First-principles data

With r2SCAN, we obtain for ScPd$_9$In$_2$ (No. 123) an elastic modulus c$_{11}$ of 192 GPa, an elastic modulus c$_{12}$ of 144 GPa, an elastic modulus c$_{13}$ of 144 GPa, an elastic modulus c$_{33}$ of 189 GPa, an elastic modulus c$_{44}$ of 77.2 GPa and an elastic modulus c$_{66}$ of 75.6 GPa.